- a-In-Zn-O (cation ratio In:Zn = 2:1), In atom (neighbours O at 2.06, 2.10, 2.16 and 2.20 Å; H at 1.92 Å; nearest metal Zn at 2.93 Å; 1.92 Å from the defect) at an O vacancy holding one H (charge +1; as H on metal; the missing O was bonded to 3 In and 1 Zn; nearest metals In at 2.1 Å, Zn at 2.4 Å, In at 2.6 Å, In at 2.7 Å and In at 3.0 Å): HSE06 ΔSCF on r2SCAN geometries (remark: not checked against measurements; a learned potential made the glass; includes a lasting rearrangement of the glass; without the cell's charged background, about 0.2 eV higher per unit of positive charge) core-level In 3d binding-energy shift (relative to its element's mean in the defect-free film) 0.15 eV
- clean Cu(111), reaction F* + SiF3* → SiF4 (ligand's removal by a reducing agent's fragment; following SiF4 → SiF3* + F*; the grafted Si is bonded to two Cu of the surface), lateral cell area of 0.88 nm²: rev-vdW-DF2//r2SCAN+rVV10 (remark: not checked against measurements; includes a rearrangement after desorption) desorption energy of the gaseous product -0.91 eV
- reconstructed F-terminated amorphous Al2O3, recoil ejection of F from the surface, F sitting 1.58 Å below the top atom, 2-fold coordinated to substrate Al, kicked straight out along the normal, lateral cell area 1.11 nm², 0 K: r2SCAN+rVV10 on r2SCAN geometries (remark: not checked against measurements; a learned potential made the glass) frozen-atom removal energy (to take neutral F far away with every atom frozen) 7.72 eV
- monoclinic HfO2 (P21/c), Ba on Hf's site next to interstitial Cu, charge 0, spin 1/2, about C1 symmetry, nucleus: O with 1 Cu at 1.90 Å, 2 Hf at 2.02 to 2.13 Å and 1 Ba at 2.46 Å, 1.9 Å from the atom with the most spin: DD-PBE0 on HSE06 geometries isotropic ¹⁷O hyperfine coupling a -39.7 MHz, axial ¹⁷O hyperfine coupling b (A∥ = a + 2b) -15.8 MHz, quadrupole coupling eQVzz/h of ¹⁷O -4.47 MHz, net spin on the atom (in its Voronoi cell) 0.088 electrons
- bare CoSi2(111), ending in a Si-Co-Si trilayer, ordered monolayer of the carboxylic acid C5H10O2 (R-COOH → RCOO* + ½ H2, R = butyl), molecules packed at 4.1 per nm², 2 to a cell: optB88-vdW on rev-vdW-DF2 geometries (remark: this kind of calculation missed its lab check; such changes were mostly too negative; noisy by about 0.05 eV) change in work function on coating -2.54 eV
- bare, unpassivated (110) In0.5Ga0.5As, surface Ga atom (bonded to 3 As, and to F of the adsorbate; 0.5 Å below the adsorbate-free surface's top heavy atom) beside reacted SF6 (split into F3S (with no bond to the surface), F (on In), F (on As) and F (on Ga)), at a coverage of 0.69/nm²: PBEsol ΔSCF on r2SCAN+rVV10 geometries (remark: its lab check passed, but had no case like this; the alloy is an ordered stand-in; its calibration, in a metal, may not carry over; other products may be lower) core-level Ga 2p3/2 binding energy (from the vacuum level of the adsorbate-free surface, calibrated to one measured line) 1121.71 eV
- outward diffusive transport of boron at the stepped (10-15)-oriented Ru surface, 1.0 B atoms/nm², from the most stable subsurface site within 2.15 Å of the surface to the most stable surface site: BEEF-vdW on rescaled rev-vdW-DF2 geometries (remark: not checked against measurements; the highest saddle may be that of a move along the surface; the saddle leads to a state with a displaced host atom) overall barrier (without zero-point energy) 0.84 eV
- O interstitial in amorphous In-Ga-Zn-O (In:Ga:Zn = 10:1:1): HSE06 (relaxed in HSE06) (remark: a learned potential made the glass; not checked against measurements, and a related check on crystals missed) standard deviation over sites of the transition level (0/-2) 0.19 eV, standard deviation over sites of the transition level above valence band (0/-2) 0.17 eV
- wurtzite GaN (P6_3mc), pair made of Mg on the Ga site and Ge on the Ga site, minimum-energy configuration at every charge state: DFT-r2SCAN (remark: not checked against measurements) lowest principal value of the elastic dipole (positive if it expands the crystal) (charge 0) 1.1 eV, middle principal value of the elastic dipole (positive if it expands the crystal) (charge 0) 2.1 eV, highest principal value of the elastic dipole (positive if it expands the crystal) (charge 0) 3.0 eV
- Au (Fm-3m), Fe on Au's site at the 1/2⟨110⟩ 60° dislocation, Burgers vector 1/2⟨110⟩, line along ⟨110⟩, glide plane (111), one defect per 8.7 Å of line: DFT-PBEsol distance from Fe to its nearest atom (at the core) 2.68 Å, Löwdin charge of Fe (at the core) 0.41 e, Hirshfeld moment of Fe (at the core) 3.02 μB, distance of its best site from the core's centre 5.8 Å, excess Voronoi volume of its best site in the clean core -1.2 %
- α-AlF3(01-12) with one extra AlF3 formula unit, reaction Al(OH)* + 2 F* → AlF2(OH)(g) at the added Al atom (originally bonded to 5 F), A = 1.92 nm² per surface cell: HSE06-D3(BJ)//r2SCAN+rVV10 (remark: not checked against measurements) desorption energy of the etch product 3.58 eV
- periclase (MgO), pair made of a Mg monovacancy and Na on the Mg site, charge +1, spin 2, about C2v symmetry, nucleus: O with 5 Mg at 2.06 to 2.09 Å, 3.04 Å from the atom with the most spin, mean of 2 alike: DFT-HSE06 isotropic ¹⁷O hyperfine coupling a -5.38 MHz, axial ¹⁷O hyperfine coupling b (A∥ = a + 2b) -5.50 MHz, quadrupole coupling eQVzz/h of ¹⁷O -1.85 MHz, field-gradient asymmetry η 0.05, net spin on the atom (in its Voronoi cell) 0.182 electrons, net s spin on the atom (in its PAW sphere) 0.004 electrons
- shorted capacitor of wurtzite Al0.67Sc0.33N (0001) on Pt(111) and under W-ended WN(0001), 8 cation planes thick, ordered alloy with zigzag chains of the rarer cation, fcc Pt and NiAs-type WN strained to fit the film, abrupt single-domain model, polarized away from the top interface: LDA on r2SCAN+rVV10 geometries (remark: not checked against measurements) out-of-plane electric field in the film (negative if it opposes the polarization) 7.6 MV/cm
- substitutional H on an O site in amorphous indium gallium oxide (In/Ga = 2/1), average of 9 sites, each surrounded by 2 In + 1 Ga: DFT-HSE06 (remark: a learned potential made the glass; not checked against measurements; the RPA puts such levels lower in energy; some of its traps are shallow in r2SCAN, and may ionise in a larger cell; leaves out sites that trap nothing; at some sites another trap is over 1 eV lower) transition level below conduction band (+1/-1) -1.00 eV, transition level below conduction band (+1/-1, after any downhill hop at each charge) -1.16 eV
- O interstitial near the o-HfO2(100)/a-SiO2 interface, 1.2 Å into the amorphous SiO2 from interface 1, bonded to 2 O at charge +2, bonded to 1 Hf + 1 Si at charge -2, Fermi level at the VBM of orthorhombic HfO2, against O2 molecules: DFT-r2SCAN (remark: one site in one model; not converged with the cell's size; not checked against measurements) formation energy (charge -2) 4.16 eV
- alpha-quartz SiO2, pair made of P on the Si site and Mg on the Si site, minimum-energy configuration at every charge state: HSEsol (remark: not checked against measurements) relaxation volume (charge 0) 7.0 Å³
- interstitial F in the subsurface of Si-terminated TaSi2(10-12), 5 F* per cell, areal density 4.9 nm⁻², weakest-binding one moved to its minimum-energy site in the first 2.15 Å under the surface, other F* staying adsorbed: rev-vdW-DF2 (remark: a host atom moved far off its site) largest displacement of a host atom (in the cell, from all its F atoms together) 1.24 Å, strain energy of the host lattice (in the cell, from all its F atoms together) 2.19 eV
- bare Ga2O3(010) in its β phase, ordered monolayer of the alcohol C4H10O (R-OH → RO* + H*, R = butyl, H* on a surface anion), molecules packed at 4.37 per nm², 3 to a cell: rev-vdW-DF2 (remark: not checked against measurements; the uncoated surface has a lower, rebuilt form; includes a rearrangement of the surface) reaction energy per molecule (from the uncoated surface and the gas, negative if favourable) -2.05 eV, reaction energy per area (from the uncoated surface and the gas, negative if favourable) -8.9 eV/nm²
- beta-Si3N4, pair made of C on the Si site and Al on the Si site, net spin moment: 1 μB for charge 0, 0 μB for charge -1, metastable defect configuration for charge -1: DD-r2SCAN transition level above valence band (0/-1) 2.31 eV, transition level below conduction band (0/-1) 4.64 eV
- a-In-Ga-O (cation ratio In:Ga = 1:5), Ga atom (bonded to 5 O; 3.71 Å from the defect) at interstitial H (charge -1; as a hydroxyl; nearest metals Ga at 2.3 Å, Ga at 2.5 Å, Ga at 2.6 Å, Ga at 2.7 Å and Ga at 2.7 Å): DFT-r2SCAN (remark: not checked against measurements; a learned potential made the glass; metals trap two of the electrons, and in HSE06 such forms are almost never as stable as charge +1; includes a lasting rearrangement of the glass; without the cell's charged background, about 0.2 eV higher per unit of positive charge; with the core hole its sign may differ) initial-state Ga 1s binding-energy shift (relative to its element's mean in the defect-free film) 0.26 eV, initial-state Ga 1s binding-energy shift (relative to the same atom without the defect) 0.16 eV
- diamond-cubic Ge, pair made of substitutional Sn and substitutional S, spin state with total moment 0 μB for defect charge +2 and 1 μB for defect charge +1: DD-r2SCAN + one-dimensional multiphonon theory with HSE06 coupling (remark: other routes probably dominate; such values missed their lab check badly, and real capture can be far faster) direct multiphonon capture cross-section at 300 K (hole capture at charge +1) 3.3e-19 cm²
- (100) surface of Si0.5Ge0.5 in the 2×1 reconstruction with one H at each end of every dimer, etch step H(g) → H (on the site's neighbour Si), with none of the surface's bonds parted (the first reaction of H• near the Ge-Si back bond of (*Ge)(*Si)GeH2; once the site has reacted with 1 H2), near the site: one Si that starts bonded to Si at 2.35, Si at 2.37, Si at 2.38 and Ge at 2.39 Å, 1.22 nm² cell: r2SCAN+rVV10 (remark: not checked against measurements; one random arrangement of the alloy) reaction energy (from the separated reactants to the product) -0.76 eV
- reaction TiCpCl3* + H* → TiCl3* + CpH* on Al-terminated Al3Ti(110) precovered with 17.1 H per nm², lateral cell area: 1.4 nm²: harmonic transition-state theory on RPBE//rev-vdW-DF2 (remark: the layer rearranges into a higher form than its reference, and a lower one may exist; the barrier may be too high, as the path starts above the reactants' lowest state; the search may have missed a lower arrangement of the layer; a lower path, on which other bonds change too, may exist; the path may rise further; only an estimate, as no saddle converged; may be too fast, as any rise to the separated fragments isn't counted) log10 of the forward rate constant in s⁻¹ (200 °C, per site at unit coverages) -22.2, log10 of the forward rate constant in s⁻¹ (300 °C, per site at unit coverages) -15.9, log10 of the forward rate constant in s⁻¹ (400 °C, per site at unit coverages) -11.4
- interstitial B at the coincidence interface of Pnma NiSi(010) with Ta-terminated WC-type TaN(0001), 1 solute per 1.42 nm², 5:19 surface unit cell match, twist angle 7.4°, TaN strain 3.5% and -3%: RPBE (remark: not checked against measurements; an idealized interface, with no sites tried inside the TaN) segregation energy from an interstitial site in bulk NiSi (negative if bound) (most stable site) -2.02 eV
- AlAs (space group F-43m) doped with S to 1.4×10²¹ cm⁻³ (6.25% substitution of As), neutral dopants arranged periodically, cell fixed to the undoped r2SCAN cell: DFT-r2SCAN (remark: the same calculation in HSE06 missed its lab check) change from spin-orbit coupling in the optical effective mass (undoped host with as many electrons in rigid bands) 0.0 %
- outward diffusion of N at the ferromagnetic Co(0001) surface, the most weakly bound atom of an adsorbed layer of 10.5 N atoms/nm² (5 per cell), with the others left on the surface, from its most stable site 2.15 to 4.3 Å deep to that up to 2.15 Å deep: r2SCAN+rVV10 + harmonic transition-state theory on rescaled rev-vdW-DF2 geometries and vibrations (remark: not checked against measurements) log10 of the rate constant in s⁻¹ (200 °C) -2.8, log10 of the rate constant in s⁻¹ (300 °C) -0.1, log10 of the rate constant in s⁻¹ (400 °C) 1.9
- ordered Hf0.5Zr0.5O2 (Pc), N interstitial, net spin moment: 1 μB for charge +4, 0 μB for charge +3, metastable defect configuration for charge +3: DD-r2SCAN (remark: one charge is never the lowest (negative U); an unsure charge correction; from an extrapolated curve; such values missed their lab check) relaxation energy (charge +4, from the geometry of charge +3) 1.70 eV, Huang Rhys factor (charge +4, from the geometry of charge +3) 44
- (100) surface of aluminum, initially bare, with 9.4 fluorine atoms added per square nanometer, recoil ejection of AlF from the surface, whole AlF group kicked along the outward surface normal, 4 Al–F bonds to the surface, group's Al atom 2.09 Å below the topmost atom, 1.27 nm² cell, 0 K: DFT-r2SCAN (remark: this method missed its lab check on differences between elements' cohesive energies) frozen-atom removal energy (to take neutral AlF far away with every atom frozen) 7.38 eV
- wurtzite-type ZnS with calcium substituted on 4.17% of the cation sites, zero external stress, random alloy modelled by one Zn46Ca2S48 SQS: r2SCAN+rVV10 (remark: not checked against measurements) longitudinal sound speed along c at open circuit 5.82 km/s
- Ta at the coincidence boundary between Mo (110) and Ti (0001), 1 solute per 1.05 nm², 15:14 surface unit cell match, twist angle 0.4°, Ti strain 1.4% and -0.6%: RPBE (remark: the same calculation in r2SCAN missed its lab check; an idealized interface, with no sites tried inside the Ti; the partner has distorted; the host has moments that may be an artifact) Rice-Wang change in the work of separation per solute atom (negative if embrittling) (solute on the Ti fracture surface) 2.27 eV
- [Ru(HO2)3(H2O)3]⁺ dissolved in water, distorted octahedral, singlet, ligand bound by 3 O, protonated at O ×3; ligand, in any protonation state: peroxide: B3LYP-D4/C-PCM with no outer waters (remark: a structure keeps a stray imaginary mode) O-H bond length of the most positive H 0.974 Å, zero-point energy 338.6 kJ/mol, coordination number of Ru 6
- amorphous mixed oxide of indium, gallium and zinc in the atomic proportions 2:3:1, In atom (bonded to 6 O; 3.66 Å from the defect) at an O vacancy holding two H (charge +2; as one H on metal and a hydroxyl; the missing O was bonded to 1 In, 2 Ga and 1 Zn; nearest metals Ga at 1.8 Å, Ga at 2.3 Å, In at 2.4 Å, Zn at 2.8 Å and Ga at 3.4 Å): LAK on r2SCAN geometries (remark: such values missed their lab check, which had only other elements; a learned potential made the glass) quadrupole coupling C_Q of ¹¹⁵In -291 MHz